{"formula": "RhClIBr", "sg": "C2", "xc": "SCAN+rVV10", "effective mass of electrons [m₀]": 1.15}
{"formula": "ordered Hf₀.₂₅Zr₀.₅Ti₀.₂₅O₂", "sg": "P4̄2m, no. 111", "case": "+1% biaxial strain in the (100) plane", "xc": "PBEsol", "atomic volume [Å3/atom]": 10.8}
{"formula": "In₂SnI₄", "sg": "C2/m, no. 12", "xc": "PBEsol", "computed E_g^dir [eV]": 1.558}
{"formula": "TaAlCo4", "sg": "F-43m", "xc": "PBEsol", "atomic volume [Å3/atom]": 11.7}
{"formula": "Zr3ScAu4", "sg": "I4mm", "xc": "MACE-MPA-0 (machine-learned potential)", "E_form [eV per atom]": -0.53}
{"formula": "Si4C3Ge", "sg": "P-43m", "case": "at 6 GPa", "xc": "PBEsol", "remark": "metallic, and in good metals electrons carry most of the heat; the lattice part leaves out scattering by electrons, so may be too high", "lowest zone-center optical phonon frequency (negative if imaginary) [1/cm]": 195.5, "lattice thermal conductivity (κ_xx + κ_yy + κ_zz)/3 at 300 K [W/m·K]": 78.23, "average lattice thermal conductivity of the isotopically pure crystal at 300 K [W/m·K]": 92.99}
{"formula": "GaGeS", "sg": "R3̄m, no. 166", "xc": "optB88-vdW", "remark": "doubtful: it includes the strain energy of another functional's geometry", "E_form [eV per atom]": -0.46}
{"formula": "Cu₂As", "sg": "Fm3̄m, no. 225", "case": "on the lattice of Rh2As", "xc": "GAM", "density of electronic states g(E) within roughly 0.2 eV on either side of the Fermi level [states/eV per atom]": 0.400, "average Fermi velocity [10⁵ m/s]": 7.841, "direction-averaged ω_p [eV]": 6.587, "ρ_0λ averaged over transport directions [10⁻¹⁶ Ω m²]": 9.315}
{"formula": "TiPd7", "sg": "Fm-3m", "case": "+3% biaxial strain in the (001) plane", "xc": "EAM (force field)", "E_strained − E_unstrained [meV atom⁻¹]": 6.950, "mean biaxial stress (tension positive) [GPa]": 2.059}
{"formula": "K₂BaMo₂O₈", "sg": "R3̄m, no. 166", "xc": "HSE06", "lattice parameter a [Å]": 6.081, "length of lattice vector c [Å]": 21.40, "D_calc [g/cm^3]": 3.892, "avg. NN distance r_NN [Å]": 1.975, "average distance between Mo and its 4 nearest neighbours [Å]": 1.756}
{"formula": "Ca₃SnF₂", "sg": "Cmcm, no. 63", "case": "+1.6% biaxial strain in the (001) plane, other dimensions held", "xc": "r²SCAN", "remark": "doubtful", "static dielectric constant": 22.8}
{"formula": "Zr₅TaC₂N₄", "sg": "P6̄m2, no. 187", "xc": "PBEsol", "E_form [eV per atom]": -1.41}
{"formula": "ordered NaIn₀.₅Ga₀.₅Se₂", "sg": "I4̄2m, no. 121", "xc": "HSE06", "D_calc [g/cm^3]": 3.945, "avg. NN distance r_NN [Å]": 2.555, "lattice parameter a [Å]": 5.761, "length of lattice vector c [Å]": 13.86, "⟨d_NN⟩ (Se site, 4-fold coordination) [Å]": 2.683}
{"formula": "ordered AlP₀.₅As₀.₅", "sg": "P3m1, no. 156", "case": "+2.4% biaxial strain in the (0001) plane", "xc": "r2SCANh", "atomic volume [Å3/atom]": 22.3}
{"formula": "Ba₃Lu₄O₉", "sg": "R32, no. 155", "xc": "PBEsol", "elastic modulus C13 [GPa]": 59.87, "elastic modulus C33 [GPa]": 228.3, "elastic modulus C44 [GPa]": 43.84, "ν (Hill average)": 0.293, "polycrystalline P-wave velocity [km/s]": 4.832, "aggregate shear-wave velocity V_S [km/s]": 2.612}
{"formula": "TiNbSi₃C₅", "sg": "P3m1, no. 156", "xc": "PBEsol", "density of electronic states g(E) within roughly 0.2 eV on either side of the Fermi level [states/eV per atom]": 0.419}
{"formula": "HfRuCoAl", "sg": "F4̄3m, no. 216", "xc": "r²SCAN", "lowest zone-center optical phonon frequency (negative if imaginary) [1/cm]": 202.2}
{"formula": "IrRhZnSn", "sg": "F4̄3m, no. 216", "xc": "r²SCAN", "D_calc [g/cm^3]": 13.17, "avg. NN distance r_NN [Å]": 2.697, "lattice parameter a [Å]": 6.229, "⟨d_NN⟩ (Sn site, 8-fold coordination) [Å]": 2.697}
{"formula": "MgGaAlSeS2Te", "sg": "P1", "xc": "HSE06", "computed E_g^dir [eV]": 3.013}
{"formula": "ordered Cd₀.₅Hg₀.₅Se₀.₅Te₀.₅", "sg": "Pm, no. 6", "xc": "WC", "computed E_gap [eV]": 0.00}
{"formula": "TaAu", "sg": "P4/nmm, no. 129", "case": "+2.4% uniaxial strain along [100], other dimensions held", "xc": "EAM (force field)", "remark": "without LO-TO splitting", "ω_max(Γ) [1/cm]": 130}
{"formula": "ordered In₀.₅Al₀.₅Sb", "sg": "R3m, no. 160", "xc": "HSEsol", "computed E_gap [eV]": 0.95}
{"formula": "V4AuCuC2", "sg": "P-6m2", "xc": "PBEsol", "incompressibility [GPa]": 202}
{"formula": "CdGeSeTe", "sg": "P3m1, no. 156", "xc": "r2SCAN+D3(BJ)", "density of electronic states g(E) within roughly 0.2 eV on either side of the Fermi level [states/eV per atom]": 0.322}